Calculated properties

compound & space group & system & theory & remark & result \\
\hline
BN & F-43m & Mn on B's site, charge 0, spin 2, about D2d symmetry, nucleus: N with 4 B at 1.56 to 1.58 Å, 3.01 Å from the atom with the most spin, mean of 12 alike & r2SCAN on HSE06 geometries & the ground state is unsure & quadrupolar coupling constant C$_{Q}$ for nitrogen-14 0.27 MHz; net spin within the atom's Voronoi cell 0.004 electrons \\
GaN (gallium nitride) & - & Sc–Fe defect pair (ScGa–FeGa), charge 0, spin 5/2, about C1 symmetry, nucleus: N with 3 Ga at 1.94 to 1.95 Å and 1 Fe at 1.97 Å, 1.97 Å from the atom with the most spin, mean of 2 alike & r2SCAN on HSE06 geometries & - & quadrupolar coupling constant C$_{Q}$ for nitrogen-14 -0.73 MHz; net spin within the atom's Voronoi cell 0.180 electrons \\
wurtzite AlN & P63mc & Ga on Al's site next to S on N's site, charge 0, spin 1/2, about Cs symmetry, nucleus: N with 3 Al at 1.86 to 1.88 Å and 1 Ga at 1.97 Å, 1.97 Å from the atom with the most spin & r2SCAN on HSE06 geometries & - & quadrupolar coupling constant C$_{Q}$ for nitrogen-14 0.99 MHz; net spin within the atom's Voronoi cell 0.068 electrons \\
β-Si$_{3}$N$_{4}$ & No. 176 & Pd replacing Si (PdSi), charge 0, spin 1, about C1 symmetry, nucleus: N with 2 Si at 1.72 to 1.73 Å and 1 Pd at 1.98 Å, 1.98 Å from the atom with the most spin & PBEsol on HSE06 geometries & the ground state is unsure; the sign means little, as η is near 1 & quadrupolar coupling constant C$_{Q}$ for nitrogen-14 2.94 MHz \\